DFT results

Q: What does r2SCAN give for iridium arsenide (IrAs3) in Im-3?
A: The max. phonon frequency is 315 cm^-1, the phonon band centre is 200 cm^-1, the Debye temperature ΘD based on the mean phonon frequency ⟨ω⟩ is 384 K, the maximum phonon gap width Δω_max is 0 cm^-1, the ZPE is 37.2 meV atom⁻¹ and the gravimetric heat capacity at constant volume (298 K) is 0.220 J/(g K).

Q: What does r²SCAN+rVV10 give for KNiPS4 in P42/mnm (at 300 K)?
A: The median heat-carrier speed in the most thermally conductive direction is 2.2 km/s and the κ-weighted median phonon lifetime for transport along the most conductive direction is 1.6 ps.

Q: What does r2SCAN give for scandium zirconium oxide (Sc2Zr5O13) in R3 (remark: signs depend on the cell's orientation)?
A: The piezoelectric stress coefficient e11 is 0.04 C/m2, the piezoelectric stress coefficient e14 is 0.07 C/m2, the piezoelectric stress coefficient e15 is 0.07 C/m2, the piezoelectric stress coefficient e22 is -0.01 C/m2, the piezoelectric stress coefficient e31 is 0.22 C/m2 and the piezoelectric stress coefficient e33 is 0.73 C/m2.

Task: estimate the r²SCAN + SOC result for Sc3AsTe3 in P21/m (remark: The undoped crystal's own electrons and holes change the coefficient by 10 μV/K or more up to 10²⁰ per cm³ at 300 K, up to 10²¹ at 600 K and up to 10²¹ at 900 K, and the second set's often at heavier doping and lower temperature too. Those values, of which some even have their sign reversed, hang on the overlap, and on giving electrons and holes the same relaxation time. r2SCAN can close a real gap).
Answer: Seebeck coefficient S (undoped, DOS scattering, 300 K) -12 μV/K, Seebeck coefficient S (undoped, DOS scattering, 600 K) -20 μV/K and Seebeck coefficient S (undoped, DOS scattering, 900 K) -20 μV/K

Task: estimate the HSE06 + SOC result for holes in Bi3AsS3 in P21/m.
Answer: Seebeck coefficient (1e+18 cm⁻³ doping, 600 K) 38 μV/K, Seebeck coefficient (1e+19 cm⁻³ doping, 600 K) 124 μV/K, Seebeck coefficient (1e+20 cm⁻³ doping, 600 K) 154 μV/K and Seebeck coefficient (1e+21 cm⁻³ doping, 600 K) 66 μV/K

Q: What does r2SCAN give for Cu2ZnSiTe2Se2 in C2 (remark: without LO-TO splitting)?
A: The highest optical phonon frequency at Γ is 378 cm^-1.

Q: What does r2SCAN give for Y2O2(SeO4) in I41/acd?
A: The Raman shift of the strongest line is 809 cm^-1, the percentage contribution of the strongest mode to the total integrated Raman intensity is 50, the scattering efficiency per unit path length and solid angle of the strongest Raman peak is 650 ×10⁻⁹ per cm per sr, the spectrally integrated Raman efficiency (all bands) is 1300 ×10⁻⁹ per cm per sr and the isotropic average of the electronic dielectric tensor is 3.74.

Task: estimate the r2SCAN result for yttrium copper scandium sulfide (YCuSc4S8) in R3m.
Answer: max. longitudinal piezo coefficient e 0.10 C/m2, piezoelectric coefficient d33 maximized over crystal orientation 1.8 pC/N, largest shear piezoelectric strain coefficient 4.1 pC/N, hydrostatic d coefficient magnitude 0.0 pC/N, largest longitudinal open-circuit electric field per unit uniaxial stress 13.7 mV m/N and max. thickness-mode k² 0.1 %

Task: estimate the r²SCAN+rVV10 and r²SCAN result for Sr6TeSe5 in C2/m.
Answer: hole–LO-phonon Fröhlich coupling αh 2.10, polaron binding energy for holes 52 meV, effective mass of the hole polaron 1.0 m0 and effective longitudinal optical phonon frequency 24 meV

Q: What does r2SCAN give for zinc beryllium sulfide (ZnBeS2) in R3m (remark: signs depend on the cell's orientation)?
A: The nonlinear optical coefficient d33 is 7.56 pm/V, the nonlinear optical coefficient d22 is -3.85 pm/V and the nonlinear optical coefficient d31 is -2.32 pm/V.

Task: estimate the r²SCAN+U and HSE06 result for SrFe2(PO4)2 in P21/c.
Answer: ε_inf 2.93, ε_ionic 7.23, refractive index n 1.71, refractive index anisotropy (Δn) 0.029, normal-incidence reflectivity from ε∞ 0.069 and electronic contribution to the polarizability 15.0 Å³ per formula unit

Q: What does r²SCAN + SOC give for AgIn2AsS2 in I-4m2 (remark: The undoped crystal's own electrons and holes change the coefficient by 10 μV/K or more up to 10¹⁹ per cm³ at 600 K and up to 10²⁰ at 900 K, and the second set's often at heavier doping and lower temperature too. Those values, of which some even have their sign reversed, hang on the gap, and on giving electrons and holes the same relaxation time. r2SCAN usually makes a gap too narrow. HSE06 gives these bands a gap of 0.77 eV)?
A: The Seebeck coefficient S (undoped, DOS scattering, 300 K) is -407 μV/K, the Seebeck coefficient S (undoped, DOS scattering, 600 K) is -185 μV/K and the Seebeck coefficient S (undoped, DOS scattering, 900 K) is -120 μV/K.

Task: estimate the r²SCAN+rVV10 and r²SCAN result for rubidium telluride (Rb2Te2) in P-62m (remark: signs depend on the cell's orientation).
Answer: piezoelectric stress coefficient e11 -0.02 C/m2

Task: estimate the r2SCAN result for Mg2Zn3SeS4 in I-4m2.
Answer: nearest-neighbour Zn–S distance 2.35 angstrom, nearest-neighbour Mg–S distance 2.44 angstrom and nearest-neighbour Mg–Se distance 2.53 angstrom

Q: What does r2SCAN give for barium gadolinium zinc oxide (Ba5Gd8Zn4O21) in I4/m?
A: The rms vibrational amplitude of barium along a single axis at T = 0 K is 0.038 angstrom, the rms vibrational amplitude of gadolinium along a single axis at T = 0 K is 0.030 angstrom, the rms vibrational amplitude of zinc along a single axis at T = 0 K is 0.040 angstrom and the rms vibrational amplitude of oxygen along a single axis at T = 0 K is 0.060 angstrom.

Task: estimate the HSE06 + SOC result for electron transport in rubidium lanthanum sulfide (RbLaS2) in R-3m.
Answer: Seebeck coefficient (1e+18 cm⁻³ doping, 600 K) -632 μV/K, Seebeck coefficient (1e+19 cm⁻³ doping, 600 K) -434 μV/K, Seebeck coefficient (1e+20 cm⁻³ doping, 600 K) -242 μV/K and Seebeck coefficient (1e+21 cm⁻³ doping, 600 K) -86 μV/K

Task: estimate the r2SCAN result for SrAl2As2O7 in R32 (at 600 K).
Answer: lattice thermal conductivity 2.3 W/mK, lattice thermal conductivity without isotope scattering 2.3 W/mK, κph with boundary scattering for 100 nm grains 2.0 W/mK, thermal diffusivity due to phonons 0.93 mm²/s, isochoric heat capacity per unit volume 2.44 MJ/(m³ K) and heat-capacity-weighted relative anharmonic linewidth (% of phonon frequency) 4.0

Q: What does HSE06 + SOC give for electrons in BaGa2As2O7 in R32?
A: The Seebeck coefficient (1e+18 cm⁻³ doping, 900 K) is -753 μV/K, the Seebeck coefficient (1e+19 cm⁻³ doping, 900 K) is -554 μV/K, the Seebeck coefficient (1e+20 cm⁻³ doping, 900 K) is -356 μV/K and the Seebeck coefficient (1e+21 cm⁻³ doping, 900 K) is -155 μV/K.

Task: estimate the HSE06 + SOC result for holes in barium palladium silicide (BaPdSi) in P213.
Answer: maximum PF/τ at 300 K 1.0 ×10¹⁰ W/(m K² s), maximum PF/τ at 600 K 4.1 ×10¹⁰ W/(m K² s) and maximum PF/τ at 900 K 8.8 ×10¹⁰ W/(m K² s)

Q: What does r²SCAN + SOC give for electron transport in löllingite (FeAs2) (remark: The undoped crystal's own electrons and holes change the coefficient by 10 μV/K or more up to 10¹⁹ per cm³ at 600 K and up to 10²⁰ at 900 K, and the second set's often at heavier doping and lower temperature too. Those values hang on the gap, and on giving electrons and holes the same relaxation time. r2SCAN usually makes a gap too narrow. HSE06 gives these bands a gap of 1.29 eV)?
A: The Seebeck coefficient (1e+18 cm⁻³ doping, 300 K) is -609 μV/K, the Seebeck coefficient (1e+19 cm⁻³ doping, 300 K) is -412 μV/K, the Seebeck coefficient (1e+20 cm⁻³ doping, 300 K) is -221 μV/K and the Seebeck coefficient (1e+21 cm⁻³ doping, 300 K) is -76 μV/K.

Q: What does r²SCAN + SOC give for electron transport in barium lanthanum titanium oxide (BaLa2Ti3O10) in Cmcm?
A: The Seebeck coefficient (1e+18 cm⁻³ doping, 600 K) is -541 μV/K, the Seebeck coefficient (1e+19 cm⁻³ doping, 600 K) is -343 μV/K, the Seebeck coefficient (1e+20 cm⁻³ doping, 600 K) is -147 μV/K and the Seebeck coefficient (1e+21 cm⁻³ doping, 600 K) is -55 μV/K.

Q: What does r2SCAN give for L10 MnIr in P4/mmm?
A: The combined compliance S11 + S12 (0 K) is 3.05 1/TPa, the elastic compliance S13 at 0 K is -1.55 1/TPa and the elastic compliance S33 at 0 K is 4.70 1/TPa.

Q: What does r2SCAN give for the Fe 2p core level of Zr2Fe3Ge in P63/mmc (reference: LaFePO, in space group 129)?
A: The binding energy below the Fermi energy is 707.23 eV, the core-electron binding energy shift (ΔCEBE) is 0.43 eV, the initial-state term of the binding energy shift ΔEB is 0.32 eV and the core-level shift due to final-state effects is 0.12 eV.

Q: What does HSE06 + SOC give for electron transport in GeP7 in P21/c?
A: The Seebeck coefficient (1e+18 cm⁻³ doping, 600 K) is -649 μV/K, the Seebeck coefficient (1e+19 cm⁻³ doping, 600 K) is -452 μV/K, the Seebeck coefficient (1e+20 cm⁻³ doping, 600 K) is -258 μV/K and the Seebeck coefficient (1e+21 cm⁻³ doping, 600 K) is -99 μV/K.